Simulation summary

Calculations on GeSi3 (Cm, no. 8) with GFN1-xTB (tight binding) (remark: doubtful) yield a mean electron mass of 0.35 m_e. With WC, we obtain for InGa5P3As3 (P3m1, no. 156) a mean electron mass of 0.03 m_e. With PBEsol+D3(BJ), we obtain for InGaSe2 (P3m1, no. 156) (+0.75% biaxial strain in the (0001) plane) (remark: doubtful: the gap is so narrow that the bands may be inverted) a mean electron mass of 0.07 m_e. Calculations on LuBiTa2Se8 (Cm) with r²SCAN yield a mean electron mass of 0.41 m_e. With r²SCAN, we obtain for Hf3TiO8 (I-42m, no. 121) (-1.2% uniaxial strain along [110]) (remark: doubtful) a mean electron mass of 2.87 m_e. Calculations on ZrTi3O8 (C222, no. 21) (+3.6% shear strain between [100] and [010]) with r²SCAN (remark: doubtful: the cells may differ in a second way, such as a distortion that only some of them made, so their differences needn't come from the stated change) yield a mean electron mass of 0.76 m_e. Calculations on HfGeO4 (P4/nbm, no. 125) with SCAN (remark: doubtful) yield a mean electron mass of 0.75 m_e. With PBEsol, we obtain for Li3AlN2 (I4_1/amd, no. 141) a mean electron mass of 0.15 m_e. With PBE+D3, we obtain for Zn4SnGeSi2N8 (P1) a mean electron mass of 0.24 m_e. With GLLB-SC, we obtain for HfZrSe4 (P2_1/m, no. 11) (-1% uniaxial strain along [100]) a mean electron mass of 0.39 m_e. With PBE, we obtain for GaAlAsSb (R3m, no. 160) (on the lattice of GaAlPSb) (remark: doubtful) a mean electron mass of 0.21 m_e. Calculations on AlGe2TaO6 (Fm-3m, no. 225) (at 2.5 GPa) with r²SCAN+rVV10 yield a mean electron mass of 0.29 m_e. With PBEsol, we obtain for InGaAl3P5 (Imm2, no. 44) (+1.2% biaxial strain in the (010) plane) a mean electron mass of 0.36 m_e. Calculations on chalcopyrite ZnSiP2 with GLLB-SC yield a mean electron mass of 0.36 m_e. In experiments on it, the electron mass is 0.4 m_e (single crystal). With PBE+D3(BJ), we obtain for GaAlAs2 (P3m1, no. 156) (at 2 GPa) a mean electron mass of 0.11 m_e. With mBJ, we obtain for LiAlSe2 (R-3m, no. 166) a mean electron mass of 0.44 m_e.